First-principles data

HfTaSi, film, in (100) orientation,, about 11 Å thick (on the ordered crystal's own axes), with Mo for the outermost Ta by r2SCAN → work function 4.20 eV